Simulation summary

clean β-Si$_{3}$N$_{4}$(0001) surface, surface N atom (bonded to 2 Si, and to C of the adsorbate; 0.3 Å below the adsorbate-free surface's top heavy atom; one of 3 alike) beside intact adsorbed pyridine, coverage 0.67 per nm² by r2SCAN+rVV10 (remark: the surface is metastable, as it has a lower form) -> minimum bond distance r$_{min}$(N–Si) 1.71 Å, length of the longest nitrogen–silicon bond 1.73 Å, N(surface)-C(adsorbate) bond distance 1.53 Å
atomic H adsorbed on Ir(111) precovered with 7.8 F per nm², 1.03 nm² cell by r2SCAN+rVV10//rev-vdW-DF2 (remark: the same calculation in rev-vdW-DF2 missed its lab check on clean surfaces) -> formation energy referenced to gas-phase H$_{2}$ -0.57 eV, coverage-induced change in adsorption energy from the clean surface (positive if weaker) 0.05 eV
monoclinic zirconia in P2$_{1}$/c, Nb-on-Zr substitution (NbZr) by G0W0 from r2SCAN + r2SCAN relaxation energies (remark: less sure for a partly filled d or f shell; the host's gap may be too narrow; not converged with the cell's size; not checked against measurements) -> donor level (+/0) above E$_{v}$ 3.91 eV
loss of one H atom from adsorbed CH$_{3}$C(CH)O to the Rh(111) surface, leaving CH$_{3}$C(C)O* and H* by harmonic transition-state theory on RPBE//rev-vdW-DF2 -> log10(k$_{f}$/s⁻¹) at 200 °C 6.5, log10(k$_{f}$/s⁻¹) at 300 °C 7.6, log10(k$_{f}$/s⁻¹) at 400 °C 8.5, log₁₀(k_−1/s⁻¹), reverse step, per site with θ = 1 for each reacting adsorbate, T = 300 °C 8.3
the aqueous oxidation of the Si-Si bond of SiH2(OH)-SiH2PH2 (a cluster model of phosphorus-doped silicon) by HO2⁻, 3 further explicit waters, etchant at 1 mol/L, multistep oxidation by ωB97M-V/SMD//B3LYP-D4 (remark: this method missed its lab check; the change with temperature is unreliable) -> ΔG‡ at 80 °C (maximum rise in G from the reactants or any prior minimum) 34.1 kJ/mol, log10 of the reaction rate per bond in 1/s from the Eyring equation at 80 °C with 1 M etchant 7.8
a single Al adatom on Au(111) by transition-state theory on r2SCAN+rVV10 (remark: this method missed its lab check on barriers) -> k$_{hop}$ per path along the easiest direction (T = 25 °C) 1.3e+11 s⁻¹
bare ruthenium(0001), H2O adsorbed on a full inhibitor layer of hexanethiol (bound by HexSH → C6H13S* + ½ H2; 5.7 per nm²), 1.57 nm² cell by transition-state theory on r2SCAN+rVV10 (remark: this method missed its lab check on layers' densities and losses) -> molecular desorption activation energy from the local Arrhenius slope at 250 °C 0.27 eV, log10 of the attempt frequency for molecular desorption in s⁻¹ at 250 °C 15.3, log10 of the molecular desorption rate constant in s⁻¹ at 150 °C 12.1, log10 of the molecular desorption rate constant in s⁻¹ at 250 °C 12.7, log10 of the molecular desorption rate constant in s⁻¹ at 350 °C 13.1
Si$_{30}$B$_{8}$O$_{72}$ glass (a borosilicate with cation ratio B:Si = 4:15), one Ar atom, at one cell's bottleneck, in a ring of 6 Si, 2 B and 8 O atoms, centred 2.02 Å from the nearest atom of the undisturbed glass, closest contact Ar to O 2.57 Å by PBE0-D3(BJ) on r2SCAN+rVV10 geometries (remark: not checked against measurements; the glass is a bond-switching model) -> overall permeation barrier along the optimal minimum-energy path (MEP) through the glass, referenced to the isolated gas species 1.36 eV, E$_{TS}$ − E$_{min}$ for diffusion (TS: highest point of the easiest path through the glass, min: lowest-energy site) 1.61 eV
rutile-based superlattice of TiO$_{2}$ and SnO$_{2}$ layered parallel to the (110) plane, 1 and 1 cation planes in turn, stress-free, space group Pm, the ideal rutile cell's axes a ≤ b by DFT (PBEsol) (remark: not checked against measurements; undoped rutile TiO2 comes out much too soft) -> mean Ti polar displacement along the a axis 0.135 Å, site-averaged Ti polar displacement δ$_{b}$ 0.135 Å, c component of the average Ti polar displacement 0.050 Å
orthorhombic Pd$_{2}$Sn in Pnma, r2SCAN structure, axes b < a < c by r2SCAN + spin-orbit coupling -> areal ballistic conductance for transport normal to the (111) plane 0.555 ×10¹⁵ S/m²
amorphous In-Zn oxide (In:Zn = 1:5), O atom (bonded to 4 Zn; 3.91 Å from the defect) at an O vacancy holding one H (charge -1; as H on metal; the missing O was bonded to 1 In and 3 Zn; nearest metals Zn at 1.8 Å, Zn at 2.2 Å, In at 2.3 Å, Zn at 2.5 Å and Zn at 3.1 Å) by HSE06 on r2SCAN geometries (remark: such values missed their lab check; a learned potential made the glass; it may ionize in a larger cell; metals trap two of the electrons, and in HSE06 such forms are almost never as stable as charge +1) -> nuclear quadrupole coupling constant C_Q of ¹⁷O 1.10 MHz
EtCOOH adsorbed on bare α-Al2O3(0001), coverage 0.73 per nm², intact by HSE06-D3//r2SCAN+rVV10 (remark: at best metastable, as a reacted form is lower in r2SCAN+rVV10) -> adsorption energy, negative when adsorption is favourable -1.81 eV
bare TiSi$_{2}$ (C54) (001), reaction MoCp2H2 → C10H11Mo* + H* (by C-H scission, with further changes of bonds; MoCp2H2 = bis(cyclopentadienyl)dihydridomolybdenum), 1.57 nm² cell, gas at 10 Pa by transition-state theory on rev-vdW-DF2//r2SCAN+rVV10 (remark: this method missed its lab check on sticking probabilities; a higher saddle may lie on the way; assumes that the H is carried off; other bonds change too; the adsorbed molecule has a nearly broken bond; the slab has a lower form; with estimated vibrations) -> log₁₀ of the net reaction rate per surface site (s⁻¹) at 150 °C, side reactions ignored 4.2, log₁₀ of the net reaction rate per surface site (s⁻¹) at 250 °C, side reactions ignored 4.2, log₁₀ of the net reaction rate per surface site (s⁻¹) at 350 °C, side reactions ignored 4.1, log₁₀ of the net reaction rate per surface site (s⁻¹) at 450 °C, side reactions ignored 4.1
Ni_Mo in free-standing monolayer 2H-MoTe$_{2}$ by HSE06 hybrid DFT (remark: a hybrid suits the metal reservoir poorly; not checked against measurements) -> E$_{form}$ (neutral, vs. fcc Ni and bcc Mo) 2.30 eV
bare W(110), reaction Hf(OtBu)4 → C16H35HfO4* + H* (by C-H scission; Hf(OtBu)4 = tetrakis(tert-butoxo)hafnium) at a full inhibitor layer of ethanol (bound by EtOH → C2H5O* + ½ H2; 6.7 per nm²), less one molecule per cell,, 1.48 nm² cell by optB88-vdW//r2SCAN+rVV10 (remark: not checked against measurements; an unconfirmed saddle; the inhibitors move aside, over an unknown barrier; the reference layer relaxed to a lower form) -> E$_{TS}$ relative to the separated reactants 1.15 eV, ΔE‡ (from the adsorbed state) 2.35 eV, inhibitor-induced shift in transition-state energy (inhibited minus uninhibited surface, each at its best site) 3.50 eV
SiHN(C(CH$_{3}$)(NCH(CH$_{3}$)$_{2}$))(CH(CH$_{3}$)$_{2}$)(ads) on Cu(111) by rev-vdW-DF2 -> r(Si–H) within the adsorbate 1.58 Å
CCHCHCHC(ads) → CCHCHCC(ads) + H(ads) on RhAl(110) with mixed Al/Rh termination by harmonic transition-state theory on rev-vdW-DF2 (remark: this method missed its lab check on barriers) -> log10(k$_{f}$/s⁻¹) at 200 °C -4.4, log10(k$_{f}$/s⁻¹) at 300 °C -1.4, log10(k$_{f}$/s⁻¹) at 400 °C 0.8, log₁₀(k_−1/s⁻¹), reverse step, per site with θ = 1 for each reacting adsorbate, T = 300 °C 1.8
near-interfacial V_O defect with one N atom added, a-HfO$_{2}$ on a-In$_{2}$O$_{3}$, 0.0 Å into the amorphous HfO2 from interface 1 by HSE06 hybrid DFT (remark: one site in one model) -> total spin magnetisation in charge state +1 0.00 μ_B, shortest bond distance from the N atom, to a neighbouring O, charge state +1 1.478 Å, intrinsic atomic orbital charge, N atom, q = +1 -0.58 e
reaction Ir(acac)(CO)2(g) + 6 Al(CH3)2Cl(g) → IrAl3(s) + AlH2(acac)(g) + 2 AlCl3(g) + 6 C2H2(g) + 2 CO(g) + 11 H2(g), acac: acetylacetonate by RPBE//rev-vdW-DF2 (remark: this method missed its lab check, putting depositions too far uphill) -> ZPE-uncorrected reaction energy (electronic energies only) 17.58 eV, ΔG$_{rxn}$ (200 °C, each gas at 1 bar) 7.12 eV, ΔG$_{rxn}$ (300 °C, each gas at 1 bar) 5.45 eV, ΔG$_{rxn}$ (400 °C, each gas at 1 bar) 3.76 eV
an isolated pair of neutral He and Be atoms, lowest electronic state found, spin-unrestricted by scalar-relativistic r2SCAN -> ⟨S^2⟩ at 0.6 Å separation 2.00, ⟨S^2⟩ at 0.7 Å separation 2.00, ⟨S^2⟩ at 0.8 Å separation 2.00, ⟨S^2⟩ at 0.9 Å separation 2.00, ⟨S^2⟩ at 1 Å separation 0.00, ⟨S^2⟩ at 1.1 Å separation 0.00
zinc-blende gallium arsenide in F$\bar{4}$3m, gallium–arsenic divacancy (VGa–VAs), in its lowest form at each charge by r2SCAN meta-GGA -> Ω$_{rel}$ at q = 0 0.3 Å³, slope of the defect formation energy versus biaxial strain in the (001) plane (tensile positive) for charge state 0 -1 meV/%, minimum ∂E$_{form}$/∂ε over orientations, uniaxial tension along [110] with lateral relaxation, charge state 0 -15 meV/%, strain derivative of the defect formation energy for uniaxial stress along [110] (tensile strain positive), charge state 0, maximum over defect orientations 14 meV/%
fluorite-type nickel disilicide, Zn-on-Ni substitution (ZnNi) by DFT (PBEsol) (remark: not checked against measurements) -> ΔE^f (hydrostatic, ΔV/V$_{0}$ = -1.5%) 162 meV, ΔE^f (hydrostatic, ΔV/V$_{0}$ = +1.5%) -160 meV, E$_{f}$(ε) − E$_{f}$(0) for biaxial strain ε = -2% in the (001) plane 58 meV, E$_{f}$(ε) − E$_{f}$(0) for biaxial strain ε = +2% in the (001) plane -124 meV, formation energy relative to the unstrained crystal at -1% strain under [100] uniaxial stress 15 meV, formation energy relative to the unstrained crystal at +1% strain under [100] uniaxial stress -25 meV
the reaction CNH2* → NH2* + C* on Si-terminated CoSi2(111) by RPBE//rev-vdW-DF2 -> barrier height from the adsorbed reactant to the transition state 1.69 eV
amorphous InGaZnO4 (cooled at 3 K/ps), Ga atom (bonded to 4 O; 3.24 Å from the defect) at an O vacancy (charge +2; the missing O was bonded to 1 In and 2 Ga; nearest metals Ga at 2.2 Å, In at 2.5 Å, Ga at 2.7 Å, Ga at 3.2 Å and In at 3.7 Å) by r2SCAN meta-GGA (remark: such values missed their lab check; a learned potential made the glass; includes a lasting rearrangement of the glass) -> NQCC C_Q for Ga-71 30.7 MHz, η$_{Q}$ 0.66
interfacial Cl at coincident Mo(110)/TiN(001), one solute atom per 0.84 nm², matched at 12:10 surface cells, rotated by 26.2°, TiN strained by -1.9% and -4.1% by DFT (PBEsol) (remark: not checked against measurements; an idealized interface, with no sites tried inside the TiN) -> E$_{seg}$,min (from a bulk Mo substitutional site, negative if bound) -2.43 eV
non-polar orthorhombic Hf$_{0.5}$Zr$_{0.5}$O$_{2}$ (space group Pbcn) co-doped with 12.5 cat.% Al and 12.5 cat.% Ta, stress-free, one quasi-random Hf12Zr12Al4Ta4O64 cell by r2SCAN+rVV10 (remark: not checked against measurements) -> shortest edge length of the pseudo-cubic unit cell 4.865 Å, length of the middle pseudocubic axis 5.119 Å, length of the longest pseudocubic cell edge 5.622 Å
the gas-phase dissociative ionization e⁻ + SiMe2(OH)2 → SiMe2(OH) + OH⁺ + 2 e⁻ by CCSD(T)//ωB97X-D3(BJ) (remark: not checked against measurements) -> thermochemical threshold E$_{th}$(0 K) 18.71 eV
cubic ruthenium monosilicide (RuSi) in Pm$\bar{3}$m, V_Si–S complex, S next to 8 Ru and 5 Si by r2SCAN meta-GGA -> minimum S-Ru distance 2.40 Å, minimum S-Si distance 2.78 Å, S offset from the closest perfect-lattice Si position (a vacancy) 0.21 Å
the gas-phase dissociative electron attachment e⁻ + GeHBr → GeBr + H⁻ by r2SCAN-D4//ωB97X-D3(BJ) (remark: not checked against measurements) -> thermochemical threshold E$_{th}$(0 K) 2.02 eV
Mg-Zr co-doped wurtzite GaN with 16.7% Mg and 16.7% Zr on the cation sites, (0001) film at +2% biaxial strain, one quasi-random Ga32Mg8Zr8N48 cell by DFT-LDA (remark: not checked against measurements) -> static relative permittivity ε$_{r}$ normal to c at constant strain 11.52, ε$_{zz}$ (static, z ∥ c) at constant strain 15.79
Mo(110), with half a layer of O in threefold hollows (2×1), surface Mo atom (bonded to 2 O and 10 Mo, and to O of the adsorbate; 1.1 Å below the adsorbate-free surface's top heavy atom) beside intact adsorbed CO2, coverage 0.89 per nm² by r2SCAN on r2SCAN+rVV10 geometries -> Bader effective charge of molybdenum in the ground state 0.83 e, Bader charge of Mo with the core hole (hole charge included) 0.37 e
GaSb in F-43m, slip by 1/6[11-2] on (111), in the glide set, under 3% tensile strain along the plane's normal, counting the work against that constant stress by HSE06 on r2SCAN geometries (remark: not checked against measurements; the cell has little or no gap) -> unstable stacking fault energy γ$_{usf}$ with relaxation only normal to the slip plane 1036 mJ/m², generalized stacking fault energy (GSFE) at the end of the slip path, relaxed only normal to the fault plane 43.4 mJ/m²